First-principles data

[r2SCAN+D3(BJ)-ATM] rhombohedral CaAu2Al(11-20) slab [R-3m], 6.7 Å film: computed energy band gap = 0.00 eV
[PBEsol] rhombohedral BaCa6(10-10) slab [R-3], 4.7 Å film: E_surf = 0.52 J m-2
[SOGGA] monoclinic As4O2Se3S [Cm] (remark: doubtful: it includes the strain energy of another functional's geometry): E_mix (ref. As2OS2 and As2OSe2, both C2/m) = 1.873 meV/atom
[r2SCAN+SOC] permingeatite (Cu3SbSe4), vanadium on the antimony site, 1 in 4 (remark: doubtful: it includes the strain energy of another functional's geometry): substitution energy = -1.45 eV
[LDA] Co3Pd5 [P4/mmm]: mean density of states in a window of roughly ±0.4 eV centred on EF = 1.169 states/eV per atom, spin polarization near EF = -65.58 %, highest spin magnetic moment among all atomic sites = 1.953 μB
[PBEsol] cubic Ba2ZrCrO6 [Fm-3m], niobium on the chromium site, 1 in 4: mean density of states in a window of roughly ±0.4 eV centred on EF = 0.246 states/eV per atom, spin polarization near EF = 99.99 %, total spin magnetic moment of the cell = 7 μB, highest spin magnetic moment among all atomic sites = 1.943 μB
[HSE06] C14 Laves phase CaCd2(10-10) slab, 10.3 Å film: computed energy band gap = 0.00 eV
[AM05] monoclinic Cs3NaAu2As2 [Pm] (remark: doubtful: it includes the strain energy of another functional's geometry): formation energy from the elements = -0.49 eV/atom